Relaxed structures from a DFT study of Ta at the coincidence interface of Cu(001) with TiN(001)

They can include metastable forms and reference structures, such as a clean host or a free molecule. Learned potentials proposed many of the starting structures, and made any amorphous part.

A slab (Cu104N36TaTi36), relaxed in r2SCAN with the first 31 atoms held:
177
Lattice="-7.5849 5.0566 0 -5.0566 -7.5849 0 0 0 35.75" pbc="T T F"
Ti -5.434 -5.484 12.796
N -3.381 -5.057 12.801
Ti -8.009 -3.838 12.8
Ti -3.754 -2.96 12.795
Ti -10.541 -2.147 12.797
Ti -6.322 -1.265 12.835
Ti -2.104 -0.383 12.797
N -0.001 -0.001 12.756
Ti -8.89 0.43 12.795
Ti -4.635 1.309 12.8
N -2.529 1.681 12.799
N -9.263 2.527 12.801
Ti -7.211 2.954 12.796
N -5.06 3.374 12.799
N -5.921 -3.395 12.881
N -8.451 -1.667 12.879
N -4.193 -0.863 12.879
N -6.724 0.865 12.881
Cu -6.232 -3.709 14.977
Cu -8.767 -1.352 14.977
Cu -3.877 -1.178 14.977
Cu -6.413 1.179 14.977
Cu -6.346 -6.317 15.24
Cu -1.272 -1.289 15.243
Cu -11.373 -1.241 15.243
Cu -6.299 3.787 15.24
Cu -8.835 -3.83 15.317
Cu -3.756 -3.778 15.316
Cu -8.888 1.248 15.316
Cu -3.809 1.3 15.317
Cu -6.322 -1.265 15.42
N -5.481 -5.48 6.498
N -8.009 -3.792 6.499
N -3.796 -2.951 6.499
N -10.537 -2.107 6.498
N -6.323 -1.265 6.511
N -2.108 -0.423 6.498
N -8.849 0.42 6.499
N -4.637 1.261 6.5
N -7.165 2.949 6.498
Ti -1.691 -2.53 6.649
Ti -10.954 0 6.649
Ti -0.002 -0.001 6.641
Ti -2.531 1.688 6.649
Ti -5.058 3.366 6.649
Ti -5.9 -3.368 6.661
Ti -8.425 -1.689 6.661
Ti -4.221 -0.842 6.662
Ti -6.746 0.837 6.662
N -5.9 -3.369 8.628
N -1.689 -2.529 8.605
N -8.426 -1.688 8.629
N -4.219 -0.843 8.629
N -10.956 -0.002 8.605
N -0.002 -0.001 8.594
N -6.745 0.839 8.628
N -2.53 1.686 8.606
N -5.059 3.368 8.606
Ti -5.478 -5.475 8.656
Ti -8.005 -3.792 8.661
Ti -3.796 -2.948 8.66
Ti -10.532 -2.11 8.656
Ti -6.323 -1.265 8.675
Ti -2.114 -0.421 8.656
Ti -8.85 0.417 8.66
Ti -4.64 1.262 8.66
Ti -7.167 2.944 8.655
Ti -5.904 -3.371 10.73
Ti -1.688 -2.526 10.706
Ti -8.428 -1.686 10.731
Ti -4.217 -0.844 10.731
Ti -10.957 -0.004 10.706
Ti -0.002 -0.001 10.709
Ti -6.741 0.841 10.73
Ti -2.529 1.685 10.707
Ti -5.06 3.369 10.708
N -5.477 -5.478 10.764
N -8.006 -3.791 10.775
N -3.797 -2.949 10.773
N -10.535 -2.111 10.765
N -6.323 -1.265 10.804
N -2.111 -0.42 10.766
N -8.849 0.419 10.774
N -4.639 1.261 10.776
N -7.169 2.947 10.764
Cu -7.555 -5.034 16.999
Cu -5.082 -5.043 16.962
Cu -7.584 -2.554 16.998
Cu -10.1 -2.505 16.961
Cu -5.034 -2.525 16.999
Cu -2.552 -2.497 17.001
Cu -10.094 -0.031 17.001
Cu -7.613 -0.003 16.997
Cu -5.062 0.024 17
Cu -2.545 -0.023 16.965
Cu -0.002 0 16.987
Cu -7.564 2.513 16.962
Cu -5.09 2.507 17.002
Cu -6.326 -6.325 18.77
Cu -8.863 -3.794 18.777
Cu -6.313 -3.788 18.788
Cu -3.793 -3.805 18.776
Cu -11.385 -1.262 18.77
Cu -8.847 -1.275 18.788
Cu -6.325 -1.265 18.782
Cu -3.799 -1.255 18.79
Cu -1.259 -1.267 18.771
Cu -8.856 1.276 18.778
Cu -6.334 1.26 18.788
Cu -3.784 1.269 18.779
Cu -6.321 3.799 18.769
Cu -7.586 -5.056 20.569
Cu -5.061 -5.062 20.572
Cu -10.123 -2.525 20.571
Cu -7.588 -2.533 20.574
Cu -5.052 -2.53 20.575
Cu -2.533 -2.524 20.568
Cu -10.116 -0.002 20.571
Cu -7.596 0.003 20.572
Cu -5.056 0.005 20.568
Cu -2.524 -0.002 20.572
Cu -0.005 0.003 20.567
Cu -7.584 2.536 20.572
Cu -5.063 2.528 20.571
Cu -6.323 -1.261 22.347
Cu -6.326 -6.32 22.368
Cu -8.853 -3.793 22.355
Cu -6.324 -3.793 22.356
Cu -3.791 -3.793 22.357
Cu -11.383 -1.263 22.365
Cu -8.853 -1.265 22.36
Cu -3.794 -1.261 22.363
Cu -1.266 -1.262 22.363
Cu -8.857 1.27 22.354
Cu -6.325 1.262 22.354
Cu -3.792 1.263 22.358
Cu -6.326 3.8 22.36
Cu -5.061 -5.049 24.144
Cu -10.109 -2.528 24.149
Cu -7.583 -2.522 24.145
Cu -5.061 -2.527 24.139
Cu -7.594 0.001 24.143
Cu -5.071 0.002 24.148
Cu -7.587 2.525 24.139
Cu -5.065 2.529 24.135
Cu -7.592 -5.041 24.151
Cu -12.637 -2.529 24.156
Cu -2.532 -2.533 24.154
Cu -10.115 -0.002 24.15
Cu -2.532 0.001 24.152
Cu -6.325 -6.315 25.942
Cu -8.858 -3.77 25.944
Cu -3.808 -3.81 25.947
Cu -11.372 -1.266 25.934
Cu -6.332 -1.261 25.938
Cu -3.794 -1.255 25.943
Cu -1.264 -1.261 25.95
Cu -8.862 1.252 25.945
Cu -6.345 1.273 25.943
Cu -3.797 1.271 25.935
Cu -6.303 3.778 25.944
Cu -6.308 -3.775 25.952
Cu -8.853 -1.264 25.958
Cu -5.126 -5.054 27.742
Cu -7.611 -4.968 27.69
Cu -10.06 -2.573 27.734
Cu -2.528 -2.577 27.69
Cu -7.544 -2.483 27.7
Cu -5.015 -2.498 27.712
Cu -10.131 -0.008 27.725
Cu -7.624 0.027 27.696
Cu -5.137 -0.001 27.689
Cu -7.604 2.538 27.711
Cu -5.042 2.484 27.711
Cu -7.552 5.012 27.704
Ta -2.541 0.025 27.846
Cu -11.412 -1.307 29.27

A slab (Cu104N36TaTi36, net moment 0.6 μB), relaxed in r2SCAN with the first 31 atoms held:
177
Lattice="-7.5849 5.0566 0 -5.0566 -7.5849 0 0 0 35.75" pbc="T T F"
Ti -5.434 -5.484 12.796
N -3.381 -5.057 12.801
Ti -8.009 -3.838 12.8
Ti -3.754 -2.96 12.795
Ti -10.541 -2.147 12.797
Ti -6.322 -1.265 12.835
Ti -2.104 -0.383 12.797
N -0.001 -0.001 12.756
Ti -8.89 0.43 12.795
Ti -4.635 1.309 12.8
N -2.529 1.681 12.799
N -9.263 2.527 12.801
Ti -7.211 2.954 12.796
N -5.06 3.374 12.799
N -5.921 -3.395 12.881
N -8.451 -1.667 12.879
N -4.193 -0.863 12.879
N -6.724 0.865 12.881
Cu -6.232 -3.709 14.977
Cu -8.767 -1.352 14.977
Cu -3.877 -1.178 14.977
Cu -6.413 1.179 14.977
Cu -6.346 -6.317 15.24
Cu -1.272 -1.289 15.243
Cu -11.373 -1.241 15.243
Cu -6.299 3.787 15.24
Cu -8.835 -3.83 15.317
Cu -3.756 -3.778 15.316
Cu -8.888 1.248 15.316
Cu -3.809 1.3 15.317
Cu -6.322 -1.265 15.42
N -5.481 -5.48 6.497
N -8.009 -3.792 6.499
N -3.796 -2.951 6.499
N -10.537 -2.107 6.498
N -6.323 -1.265 6.511
N -2.108 -0.423 6.498
N -8.849 0.421 6.499
N -4.637 1.261 6.5
N -7.165 2.949 6.497
Ti -1.691 -2.53 6.649
Ti -10.954 0 6.649
Ti -0.002 -0.001 6.64
Ti -2.531 1.688 6.649
Ti -5.058 3.367 6.649
Ti -5.9 -3.368 6.661
Ti -8.425 -1.689 6.661
Ti -4.22 -0.842 6.662
Ti -6.746 0.838 6.662
N -5.9 -3.369 8.628
N -1.689 -2.529 8.605
N -8.426 -1.688 8.629
N -4.219 -0.842 8.629
N -10.956 -0.002 8.605
N -0.002 -0.001 8.594
N -6.745 0.839 8.629
N -2.53 1.686 8.606
N -5.059 3.369 8.606
Ti -5.478 -5.474 8.656
Ti -8.005 -3.792 8.66
Ti -3.796 -2.947 8.66
Ti -10.532 -2.11 8.656
Ti -6.323 -1.265 8.675
Ti -2.113 -0.421 8.656
Ti -8.85 0.417 8.66
Ti -4.64 1.262 8.66
Ti -7.167 2.944 8.655
Ti -5.904 -3.371 10.73
Ti -1.688 -2.526 10.706
Ti -8.428 -1.686 10.731
Ti -4.217 -0.844 10.731
Ti -10.957 -0.004 10.706
Ti -0.002 -0.001 10.709
Ti -6.742 0.841 10.73
Ti -2.529 1.685 10.707
Ti -5.06 3.369 10.708
N -5.477 -5.478 10.764
N -8.006 -3.791 10.775
N -3.797 -2.949 10.774
N -10.535 -2.111 10.765
N -6.323 -1.265 10.804
N -2.111 -0.42 10.765
N -8.849 0.419 10.773
N -4.639 1.261 10.776
N -7.169 2.948 10.764
Cu -7.555 -5.037 17
Cu -5.083 -5.043 16.96
Cu -7.584 -2.554 16.998
Cu -10.1 -2.507 16.961
Cu -5.033 -2.527 16.998
Cu -2.551 -2.499 17.002
Cu -10.093 -0.033 17.001
Cu -7.612 -0.004 16.998
Cu -5.062 0.023 17.003
Cu -2.546 -0.025 16.962
Cu -0.003 -0.002 16.987
Cu -7.564 2.513 16.961
Cu -5.092 2.504 17
Cu -6.325 -6.329 18.77
Cu -8.862 -3.799 18.776
Cu -6.313 -3.789 18.788
Cu -3.792 -3.808 18.776
Cu -11.386 -1.264 18.767
Cu -8.847 -1.277 18.787
Cu -6.323 -1.269 18.783
Cu -3.797 -1.256 18.79
Cu -1.261 -1.27 18.77
Cu -8.854 1.275 18.776
Cu -6.336 1.258 18.789
Cu -3.783 1.268 18.779
Cu -6.32 3.798 18.769
Cu -7.584 -5.057 20.573
Cu -5.061 -5.067 20.569
Cu -10.121 -2.527 20.569
Cu -7.589 -2.537 20.576
Cu -5.05 -2.532 20.57
Cu -2.533 -2.532 20.572
Cu -10.114 -0.005 20.569
Cu -7.593 -0.003 20.57
Cu -5.059 0.003 20.572
Cu -2.526 -0.005 20.567
Cu -0.001 -0.002 20.569
Cu -7.585 2.533 20.572
Cu -5.063 2.523 20.567
Cu -6.324 -6.326 22.363
Cu -8.859 -3.798 22.351
Cu -6.317 -3.794 22.355
Cu -3.795 -3.8 22.36
Cu -11.381 -1.267 22.36
Cu -8.853 -1.269 22.365
Cu -6.322 -1.267 22.351
Cu -3.795 -1.265 22.36
Cu -1.266 -1.264 22.353
Cu -8.851 1.26 22.35
Cu -6.325 1.261 22.36
Cu -3.793 1.261 22.357
Cu -6.32 3.791 22.363
Cu -7.59 -5.052 24.138
Cu -7.584 -2.539 24.137
Cu -5.059 -2.538 24.147
Cu -2.525 -2.531 24.138
Cu -10.118 0 24.149
Cu -7.596 -0.004 24.147
Cu -5.061 -0.003 24.147
Cu -2.523 -0.006 24.148
Cu -7.594 2.523 24.14
Cu -5.059 2.53 24.148
Cu -5.062 -5.064 24.15
Cu -10.113 -2.528 24.151
Cu -7.583 5.049 24.15
Cu -6.316 -6.328 25.937
Cu -3.798 -3.808 25.937
Cu -11.38 -1.268 25.946
Cu -8.86 -1.266 25.938
Cu -6.323 -1.272 25.937
Cu -3.794 -1.268 25.936
Cu -6.326 1.258 25.938
Cu -3.795 1.261 25.936
Cu -6.319 3.798 25.938
Cu -8.844 -3.77 25.951
Cu -6.331 -3.823 25.951
Cu -1.242 -1.277 25.951
Cu -8.877 1.268 25.952
Cu -7.642 -5.08 27.712
Cu -5.124 -5.09 27.727
Cu -5.049 -2.602 27.687
Cu -10.053 -2.505 27.728
Cu -7.533 -2.514 27.712
Cu -2.548 -2.481 27.711
Cu -7.656 -0.01 27.689
Cu -2.463 0.002 27.69
Cu -10.144 0.057 27.727
Cu -7.571 2.474 27.712
Cu -5.068 2.591 27.687
Cu -7.561 4.991 27.725
Ta -5.059 -0.006 27.837
Cu -11.383 -1.27 29.276

A slab (Cu105N36TaTi36), relaxed in r2SCAN with the first 31 atoms held:
178
Lattice="-7.5849 5.0566 0 -5.0566 -7.5849 0 0 0 35.75" pbc="T T F"
Ti -5.434 -5.484 12.796
N -3.381 -5.057 12.801
Ti -8.009 -3.838 12.8
Ti -3.754 -2.96 12.795
Ti -10.541 -2.147 12.797
Ti -6.322 -1.265 12.835
Ti -2.104 -0.383 12.797
N -0.001 -0.001 12.756
Ti -8.89 0.43 12.795
Ti -4.635 1.309 12.8
N -2.529 1.681 12.799
N -9.263 2.527 12.801
Ti -7.211 2.954 12.796
N -5.06 3.374 12.799
N -5.921 -3.395 12.881
N -8.451 -1.667 12.879
N -4.193 -0.863 12.879
N -6.724 0.865 12.881
Cu -6.232 -3.709 14.977
Cu -8.767 -1.352 14.977
Cu -3.877 -1.178 14.977
Cu -6.413 1.179 14.977
Cu -6.346 -6.317 15.24
Cu -1.272 -1.289 15.243
Cu -11.373 -1.241 15.243
Cu -6.299 3.787 15.24
Cu -8.835 -3.83 15.317
Cu -3.756 -3.778 15.316
Cu -8.888 1.248 15.316
Cu -3.809 1.3 15.317
Cu -6.322 -1.265 15.42
Ta -5.485 -5.468 4.677
N -8.037 -3.775 6.519
N -3.777 -2.923 6.519
N -10.507 -2.127 6.516
N -6.324 -1.257 6.505
N -2.129 -0.452 6.518
N -8.841 0.422 6.494
N -4.646 1.26 6.493
N -7.164 2.941 6.49
N -5.48 -5.477 6.551
Ti -5.916 -3.281 6.584
Ti -10.862 0.016 6.573
Ti -2.625 1.668 6.573
Ti -7.569 4.965 6.563
Ti -10.104 -4.201 6.654
Ti -1.706 -2.519 6.655
Ti -8.434 -1.703 6.667
Ti -4.208 -0.852 6.667
Ti -6.745 0.838 6.662
Ti -5.479 -5.481 8.545
N -5.902 -3.366 8.623
N -1.692 -2.527 8.607
N -8.429 -1.692 8.63
N -4.215 -0.846 8.63
N -10.952 0 8.6
N -6.745 0.84 8.627
N -2.535 1.686 8.601
N -5.057 3.372 8.608
N -7.586 5.049 8.59
Ti -7.978 -3.81 8.659
Ti -3.815 -2.976 8.66
Ti -10.562 -2.091 8.654
Ti -6.322 -1.268 8.68
Ti -2.094 -0.392 8.655
Ti -8.85 0.416 8.664
Ti -4.637 1.262 8.664
Ti -7.168 2.95 8.657
Ti -5.059 -7.582 10.717
Ti -7.581 -5.899 10.718
N -5.476 -5.476 10.745
Ti -5.903 -3.373 10.744
Ti -1.689 -2.526 10.707
Ti -8.427 -1.685 10.731
Ti -4.219 -0.844 10.732
Ti -10.957 -0.004 10.717
Ti -6.743 0.84 10.731
Ti -5.061 3.369 10.708
N -8.006 -3.792 10.772
N -3.796 -2.949 10.771
N -10.535 -2.111 10.761
N -6.321 -1.27 10.8
N -2.111 -0.42 10.762
N -8.853 0.419 10.77
N -4.635 1.262 10.773
N -7.17 2.952 10.761
Cu -7.554 -5.035 16.999
Cu -5.082 -5.043 16.961
Cu -7.584 -2.554 16.998
Cu -10.1 -2.506 16.962
Cu -5.033 -2.526 16.999
Cu -2.552 -2.497 17.001
Cu -10.093 -0.032 17.002
Cu -7.612 -0.004 16.998
Cu -5.062 0.024 17.001
Cu -2.545 -0.024 16.963
Cu -0.003 -0.001 16.988
Cu -7.564 2.513 16.961
Cu -5.091 2.505 17.001
Cu -6.325 -6.327 18.77
Cu -8.862 -3.797 18.777
Cu -6.313 -3.789 18.788
Cu -3.791 -3.806 18.776
Cu -11.385 -1.262 18.768
Cu -8.847 -1.276 18.787
Cu -6.324 -1.266 18.783
Cu -3.798 -1.255 18.79
Cu -1.26 -1.269 18.771
Cu -8.855 1.276 18.777
Cu -6.335 1.259 18.79
Cu -3.782 1.268 18.779
Cu -6.32 3.798 18.77
Cu -7.584 -5.054 20.573
Cu -5.06 -5.064 20.569
Cu -10.123 -2.525 20.569
Cu -7.59 -2.535 20.576
Cu -5.053 -2.533 20.573
Cu -2.534 -2.53 20.573
Cu -10.114 -0.005 20.569
Cu -7.597 -0.001 20.573
Cu -5.059 0.005 20.57
Cu -2.522 -0.003 20.57
Cu -0.001 0.001 20.568
Cu -7.584 2.534 20.573
Cu -5.061 2.527 20.57
Cu -6.325 -1.265 22.345
Cu -6.321 -6.322 22.363
Cu -8.857 -3.792 22.354
Cu -6.32 -3.795 22.358
Cu -3.794 -3.8 22.36
Cu -11.381 -1.264 22.364
Cu -8.855 -1.268 22.365
Cu -3.796 -1.264 22.355
Cu -1.264 -1.265 22.357
Cu -8.855 1.265 22.355
Cu -6.325 1.264 22.355
Cu -3.79 1.263 22.35
Cu -6.323 3.796 22.363
Cu -7.592 -5.054 24.145
Cu -7.583 -2.532 24.145
Cu -5.059 -2.526 24.142
Cu -2.531 -2.526 24.145
Cu -7.586 -0.002 24.142
Cu -5.061 -0.001 24.141
Cu -2.533 -0.001 24.143
Cu -7.59 2.524 24.146
Cu -5.059 2.523 24.143
Cu -5.061 -5.056 24.155
Cu -10.115 -2.531 24.155
Cu -10.113 0 24.154
Cu -0.004 -0.002 24.156
Cu -6.326 -6.32 25.942
Cu -8.857 -3.789 25.945
Cu -6.319 -3.796 25.946
Cu -3.795 -3.793 25.943
Cu -11.381 -1.264 25.939
Cu -8.85 -1.267 25.943
Cu -6.322 -1.266 25.938
Cu -3.795 -1.262 25.939
Cu -1.263 -1.262 25.945
Cu -8.857 1.259 25.945
Cu -6.326 1.26 25.938
Cu -3.797 1.264 25.938
Cu -6.324 3.79 25.942
Cu -7.602 -5.055 27.676
Cu -5.087 -5.032 27.706
Cu -10.09 -2.554 27.706
Cu -7.574 -2.532 27.676
Cu -5.054 -2.518 27.675
Cu -2.529 -2.515 27.676
Cu -10.093 0.025 27.706
Cu -7.578 -0.006 27.676
Cu -5.06 0 27.674
Cu -2.542 0.003 27.677
Cu -0.028 -0.028 27.704
Cu -7.59 2.514 27.677
Cu -5.065 2.516 27.674
Cu -11.384 -1.266 29.241

A slab (Cu105N36TaTi36), relaxed in r2SCAN with the first 31 atoms held:
178
Lattice="-7.5849 5.0566 0 -5.0566 -7.5849 0 0 0 35.75" pbc="T T F"
Ti -5.434 -5.484 12.796
N -3.381 -5.057 12.801
Ti -8.009 -3.838 12.8
Ti -3.754 -2.96 12.795
Ti -10.541 -2.147 12.797
Ti -6.322 -1.265 12.835
Ti -2.104 -0.383 12.797
N -0.001 -0.001 12.756
Ti -8.89 0.43 12.795
Ti -4.635 1.309 12.8
N -2.529 1.681 12.799
N -9.263 2.527 12.801
Ti -7.211 2.954 12.796
N -5.06 3.374 12.799
N -5.921 -3.395 12.881
N -8.451 -1.667 12.879
N -4.193 -0.863 12.879
N -6.724 0.865 12.881
Cu -6.232 -3.709 14.977
Cu -8.767 -1.352 14.977
Cu -3.877 -1.178 14.977
Cu -6.413 1.179 14.977
Cu -6.346 -6.317 15.24
Cu -1.272 -1.289 15.243
Cu -11.373 -1.241 15.243
Cu -6.299 3.787 15.24
Cu -8.835 -3.83 15.317
Cu -3.756 -3.778 15.316
Cu -8.888 1.248 15.316
Cu -3.809 1.3 15.317
Cu -6.322 -1.265 15.42
N -5.481 -5.48 6.498
N -8.009 -3.792 6.5
N -3.796 -2.951 6.499
N -10.537 -2.107 6.498
N -6.323 -1.265 6.511
N -2.108 -0.423 6.498
N -8.849 0.42 6.499
N -4.637 1.261 6.499
N -7.165 2.949 6.498
Ti -1.691 -2.53 6.649
Ti -10.954 0 6.649
Ti -0.002 -0.001 6.641
Ti -2.531 1.688 6.649
Ti -5.058 3.366 6.649
Ti -5.9 -3.368 6.661
Ti -8.424 -1.689 6.662
Ti -4.221 -0.842 6.662
Ti -6.746 0.837 6.662
N -5.9 -3.369 8.628
N -1.689 -2.529 8.605
N -8.426 -1.688 8.629
N -4.219 -0.843 8.629
N -10.956 -0.002 8.605
N -0.002 -0.001 8.594
N -6.745 0.839 8.628
N -2.53 1.686 8.606
N -5.059 3.368 8.606
Ti -5.478 -5.475 8.656
Ti -8.005 -3.792 8.66
Ti -3.796 -2.948 8.66
Ti -10.532 -2.11 8.656
Ti -6.323 -1.265 8.675
Ti -2.114 -0.421 8.656
Ti -8.85 0.417 8.661
Ti -4.64 1.262 8.66
Ti -7.167 2.944 8.655
Ti -5.904 -3.371 10.731
Ti -1.688 -2.526 10.706
Ti -8.428 -1.686 10.731
Ti -4.217 -0.844 10.731
Ti -10.957 -0.004 10.706
Ti -0.002 -0.001 10.709
Ti -6.741 0.841 10.73
Ti -2.529 1.685 10.707
Ti -5.06 3.369 10.708
N -5.477 -5.478 10.764
N -8.006 -3.791 10.776
N -3.797 -2.949 10.773
N -10.535 -2.111 10.765
N -6.323 -1.265 10.804
N -2.111 -0.42 10.766
N -8.849 0.419 10.774
N -4.639 1.261 10.776
N -7.169 2.948 10.764
Cu -7.555 -5.034 17
Cu -5.082 -5.043 16.961
Cu -7.584 -2.554 16.999
Cu -10.1 -2.505 16.961
Cu -5.034 -2.525 16.999
Cu -2.552 -2.496 16.999
Cu -10.094 -0.031 17.001
Cu -7.612 -0.004 16.997
Cu -5.062 0.025 17
Cu -2.545 -0.023 16.965
Cu -0.002 0 16.986
Cu -7.564 2.513 16.962
Cu -5.09 2.507 17.002
Cu -6.326 -6.325 18.77
Cu -8.863 -3.795 18.778
Cu -6.312 -3.788 18.787
Cu -3.792 -3.805 18.775
Cu -11.385 -1.262 18.77
Cu -8.848 -1.274 18.788
Cu -6.324 -1.264 18.783
Cu -3.797 -1.255 18.788
Cu -1.259 -1.267 18.77
Cu -8.855 1.277 18.777
Cu -6.334 1.26 18.788
Cu -3.784 1.269 18.779
Cu -6.321 3.799 18.769
Cu -7.585 -5.056 20.569
Cu -5.061 -5.062 20.571
Cu -10.123 -2.526 20.571
Cu -7.587 -2.533 20.572
Cu -5.051 -2.53 20.572
Cu -2.532 -2.524 20.567
Cu -10.116 -0.001 20.569
Cu -7.596 0.004 20.572
Cu -5.055 0.004 20.567
Cu -2.523 -0.001 20.573
Cu -0.006 0.002 20.567
Cu -7.585 2.536 20.574
Cu -5.064 2.528 20.572
Cu -6.323 -1.263 22.345
Cu -6.323 -6.319 22.369
Cu -8.851 -3.792 22.352
Cu -6.32 -3.793 22.354
Cu -3.789 -3.794 22.354
Cu -11.384 -1.262 22.361
Cu -8.854 -1.264 22.356
Cu -3.793 -1.264 22.361
Cu -1.266 -1.262 22.366
Cu -8.858 1.27 22.357
Cu -6.325 1.26 22.354
Cu -3.792 1.264 22.356
Cu -6.328 3.802 22.36
Cu -7.582 -5.04 24.147
Cu -10.11 -2.525 24.145
Cu -7.582 -2.523 24.139
Cu -5.054 -2.532 24.138
Cu -7.6 0 24.141
Cu -5.071 -0.007 24.143
Cu -2.533 -0.001 24.149
Cu -7.591 2.527 24.141
Cu -5.064 2.531 24.127
Cu -5.054 -7.582 24.158
Cu -5.051 -5.046 24.151
Cu -2.534 -2.533 24.156
Cu -10.119 -0.001 24.153
Cu -8.85 -3.769 25.935
Cu -6.296 -3.773 25.948
Cu -11.374 -1.268 25.942
Cu -6.333 -1.268 25.927
Cu -6.342 1.264 25.923
Cu -3.798 1.273 25.902
Cu -6.3 3.776 25.936
Cu -6.324 -6.314 25.95
Cu -3.786 -3.798 25.974
Cu -8.86 -1.265 25.953
Cu -3.793 -1.262 25.96
Cu -1.28 -1.26 25.954
Cu -8.87 1.255 25.952
Cu -5.111 -5.041 27.743
Cu -7.592 -4.949 27.685
Cu -10.056 -2.58 27.734
Cu -7.539 -2.477 27.694
Cu -5.014 -2.494 27.719
Cu -7.645 0.01 27.689
Cu -5.173 0 27.686
Cu -7.532 2.483 27.696
Cu -5.002 2.466 27.696
Cu -7.549 5.013 27.694
Cu -2.502 -2.586 27.781
Cu -10.146 -0.033 27.751
Ta -2.592 0.055 27.872
Cu -11.455 -1.356 29.292
Cu -1.107 -1.303 29.391
